Calculated properties

Within PBEsol, a (100)-oriented monoclinic CoCu surface (C2/m, No. 12) (thickness t = 16.2 Å) is found to have a net magnetic moment of 0.77 μB/atom.
An ultrathin sheet of monoclinic ordered Hf0.5Zr0.5Se2 (C2/m, No. 12) (1L) was studied in r2SCAN+rVV10, where its electron affinity equals 5.13 eV.
The (11-20) surface of Cd2Zn3S4Se (R3m) (4.0 Å film) was studied in LDA, where its electron affinity equals 3.78 eV.
Within HSE06@PBE, an ultrathin sheet of monoclinic ordered GeS0.5Se0.25Te0.25 (Pm, No. 6) (2-layer stack) is found to have a calculated smallest direct gap of 1.332 eV.
A neutral missing F atom (site 2 of 4) in orthorhombic AlF3 (Cmcm, No. 63) (24-site supercell) was studied in PBE+D3(BJ), where its net spin moment of the cell equals 1 μB and its largest spin moment on one atom equals 0.306 μB.
Within PBEsol, cubic NbIn3N4 (Pm-3m, No. 221) is found to have a density of states within about 0.4 eV of the Fermi level of 0.379 states/eV per atom.
cubic FeMo (Pm-3m, No. 221) was studied in PBE, where its density of states within about 0.4 eV of the Fermi level equals 1.031 states/eV per atom, its spin polarisation near the Fermi level equals 34.05 %, its largest spin moment on one atom equals 2.074 μB and its energy of mixing from Mo and Fe in the Im-3m structure equals 174.7 meV/atom.
A sheet of WSSe (Cm) (3 layers) was studied in optB88-vdW (remark: doubtful), where its electron affinity equals 4.09 eV.
orthorhombic RuSeTe (Pmn21, No. 31) was studied in PBE, where its lattice constant a equals 3.939 Å, its lattice constant b equals 5.129 Å, its lattice constant c equals 6.249 Å, its density equals 8.093 g/cm³, its mean distance to the nearest neighbour equals 2.551 Å and its shortest distance between two atoms equals 2.527 Å.
Within PBEsol, substitutional Fe on the Ga site in monoclinic ordered In0.5Ga0.25Al0.25N (P21, No. 4) (substituted fraction x = 1/4) is found to have a calculated widest gap near the Fermi level of 0.362 eV and a calculated gap between filled and empty levels of 0.362 eV.
monoclinic LaYNb2O8 (C2, No. 5) was studied in AM05 (remark: doubtful: it includes the strain energy of another functional's geometry), where its formation energy equals -3.12 eV/atom.
a (001)-oriented tetragonal LiCoAs surface (P4/nmm, No. 129) (thickness t = 12.1 Å) was studied in PBEsol, where its surface energy equals 0.43 J/m2.
Within PBE+D3, Na substituting for Zn in smithsonite (ZnCO3) (R-3c) (1 in 8) (remark: doubtful: the moment doesn't fit the electron count, so bands are partly filled on this k-mesh) is found to have a net spin moment of the cell of 0.721 μB and a largest spin moment on one atom of 0.038 μB.
The (0001) surface of NbGe2 (P6222) (4.5 Å film) was studied in PBE, where its density of states within about 0.2 eV of the Fermi level equals 0.754 states/eV per atom.
Within PET-OMAD-S (machine-learned potential), tetragonal CsSnI2Cl (P4/mmm, No. 123) is found to have a formation energy of -1.21 eV/atom.
trigonal In6As2PSb3 (P31m, No. 157) was studied in RPBE+D3, where its energy of mixing from In2PSb and In2AsSb in the P3m1 structure equals -1.180 meV/atom.
Within PBEsol, the (11-20) surface of Na2HCl (R-3m) (5.6 Å film) is found to have a distance between the film's outermost nuclei of 4.089 Å and a shortest distance between two atoms of 2.341 Å.
The (010) surface of NbW2Mo (Imm2) (6.8 Å film) was studied in PBEsol (remark: doubtful: it includes the strain energy of another functional's geometry), where its surface energy equals 3.33 J/m2.
a (110)-oriented alpha-KBH4 surface (F-43m, No. 216) (thickness t = 9.5 Å) was studied in r²SCAN (remark: doubtful: it includes the strain energy of another functional's geometry), where its surface energy equals 0.25 J/m2.
Hf2TiC3 (P-3m1) was studied in r²SCAN, where its volume equals 11.7 Å³/atom.
W2SeTe3 (P3m1) was studied in PBE, where its calculated widest gap near the Fermi level equals 0.767 eV and its calculated gap between filled and empty levels equals 0.767 eV.
Substitutional Pb on the Sb site (site 3 of 3) in monoclinic BiSb3Se2Te4 (Cm, No. 8) (substituted fraction x = 1/9) was studied in PBEsol0 (remark: doubtful), where its net spin moment of the cell equals 0.499 μB and its largest spin moment on one atom equals 0.055 μB.
Within PBE, the (110) surface of IrCo2Ni (Pmmm) (4.2 Å film) (remark: not the ground state) is found to have a mean distance to the nearest neighbour of 2.465 Å, a distance between the film's outermost nuclei of 2.048 Å and a shortest distance between two atoms of 2.429 Å.
Within optB88-vdW, substitutional S on the As site in rhombohedral ordered In0.5Al0.5As0.5Sb0.5 (R3m, No. 160) (substituted fraction x = 1/7) (remark: doubtful) is found to have a density of states within about 0.4 eV of the Fermi level of 0.139 states/eV per atom.